DFT results

CsTlTe5 [No. 63] by strained cells' levels (r2SCAN, without spin-orbit coupling) => CBM deformation potential E_def 1.9 eV
PbSb2Te4 [R-3m] by strained cells' levels (r2SCAN, without spin-orbit coupling) => CBM deformation potential E_def 3.4 eV
ZrGeO4 [No. 88] by strained cells' levels (r2SCAN, without spin-orbit coupling) => CBM deformation potential E_def 4.4 eV
CuIn3P2S2 [No. 42], temperature: 600, bands: hse06, carriers: electrons, doping: 19 by strained cells' levels (r2SCAN, without spin-orbit coupling) => CBM deformation potential E_def 4.5 eV
Ba3ThTe7 [No. 44] by strained cells' levels (r2SCAN, without spin-orbit coupling) => CBM deformation potential E_def 4.2 eV
Ba3As2P [No. 189] by strained cells' levels (r2SCAN, without spin-orbit coupling) => CBM deformation potential E_def 3.1 eV
CdAlAsSe [No. 160], temperature: 300, bands: hse06, carriers: electrons, doping: 19 by strained cells' levels (r2SCAN, without spin-orbit coupling) => CBM deformation potential E_def 5.6 eV
BaMgO2 [P3121] by strained cells' levels (r2SCAN, without spin-orbit coupling) => CBM deformation potential E_def 1.5 eV
Zn3In2Te6 [No. 146] by strained cells' levels (r2SCAN, without spin-orbit coupling) => CBM deformation potential E_def 2.4 eV
Cd3Te2S [No. 156] by strained cells' levels (r2SCAN, without spin-orbit coupling) => CBM deformation potential E_def 3.3 eV
HgZnSeS [No. 160] by strained cells' levels (r2SCAN, without spin-orbit coupling) => CBM deformation potential E_def 5.2 eV
rhombohedral C60 polymer (C) by strained cells' levels (r2SCAN, without spin-orbit coupling) => CBM deformation potential E_def 1.3 eV
Sn2Sb2Te5 [No. 164] by strained cells' levels (r2SCAN, without spin-orbit coupling) => CBM deformation potential E_def 3.5 eV
ordered GaAs0.875P0.125 [No. 216] by strained cells' levels (r2SCAN, without spin-orbit coupling) => CBM deformation potential E_def 8.9 eV
γ-In2Se3 [No. 169] by strained cells' levels (r2SCAN, without spin-orbit coupling) => CBM deformation potential E_def 2.0 eV
CsAl(SeO4)2 [No. 147] by strained cells' levels (r2SCAN, without spin-orbit coupling) => CBM deformation potential E_def 1.7 eV
Ga2SiTe [P-4m2], temperature: 600, bands: hse06, carriers: electrons, doping: 19 by strained cells' levels (r2SCAN, without spin-orbit coupling) => CBM deformation potential E_def 1.6 eV
Li2SiSe3 [Cmc21] by strained cells' levels (r2SCAN, without spin-orbit coupling) => CBM deformation potential E_def 2.1 eV
Li4Ca3P4 [No. 71] by strained cells' levels (r2SCAN, without spin-orbit coupling) => CBM deformation potential E_def 3.1 eV
ordered MgSe0.2S0.8 [No. 139] by strained cells' levels (r2SCAN, without spin-orbit coupling) => CBM deformation potential E_def 1.7 eV
SbS2 [No. 4] by strained cells' levels (r2SCAN, without spin-orbit coupling) => CBM deformation potential E_def 1.6 eV
Be2Sn2As3P [No. 5] by strained cells' levels (r2SCAN, without spin-orbit coupling) => CBM deformation potential E_def 1.3 eV
LaP2 [No. 9] by strained cells' levels (r2SCAN, without spin-orbit coupling) => CBM deformation potential E_def 2.6 eV
Zn3BeS4 [No. 121], temperature: 600, bands: hse06, carriers: electrons, doping: 19 by strained cells' levels (r2SCAN, without spin-orbit coupling) => CBM deformation potential E_def 6.8 eV
SrGeSe2 [No. 26] by strained cells' levels (r2SCAN, without spin-orbit coupling) => CBM deformation potential E_def 2.3 eV
Cu2CdGeSe3S [No. 8] by strained cells' levels (r2SCAN, without spin-orbit coupling) => CBM deformation potential E_def 5.5 eV
stannite CuZn2InSe4 by strained cells' levels (r2SCAN, without spin-orbit coupling) => CBM deformation potential E_def 5.5 eV
InSb3Te6 [No. 11] by strained cells' levels (r2SCAN, without spin-orbit coupling) => CBM deformation potential E_def 2.7 eV
ordered Mg0.5Hg0.5Te [No. 122], temperature: 600, bands: hse06, carriers: electrons, doping: 19 by strained cells' levels (r2SCAN, without spin-orbit coupling) => CBM deformation potential E_def 4.5 eV
Cu2CdGeTe2S2 [C2] by strained cells' levels (r2SCAN, without spin-orbit coupling) => CBM deformation potential E_def 5.8 eV
stannite CuZn2GaSe4 [No. 121] by strained cells' levels (r2SCAN, without spin-orbit coupling) => CBM deformation potential E_def 6.6 eV
Cu2MgSiTe4 [I-42m] by strained cells' levels (r2SCAN, without spin-orbit coupling) => CBM deformation potential E_def 3.4 eV